First-principles data

formula, case, theory, remark, Si 2p3/2 core-electron binding energy shift (ΔCEBE) relative to Si bound to 3 Cl and Si in an isolated Si2Cl6 molecule [eV]
"dried amorphous SiO2, with strained, exposed Si and 1.4 free OH per nm²", "Si atom (in Cl5Si2; bonded to 2 Cl and Si, and to O of the surface) of reacted Si2Cl6 (split into Cl5Si2 (on O) and Cl (on Si)), coverage 0.69 per nm²", HSE06 ΔSCF on r²SCAN+rVV10 geometries, "not checked against measurements; one small patch, and a learned potential made the glass; the surface is metastable, as it has a lower form; other products may be lower", -0.63